Simulation summary

Calculations on manganese dihydride (MnH₂) (space group Pbcn, No. 60) (on the lattice of MgH2) with PBEsol yield a density of states within about 0.4 eV of the Fermi energy of 0.470 states/eV per atom, a degree of spin polarisation around EF of -49.45 % and a maximum atom-resolved spin moment of 3.518 μB.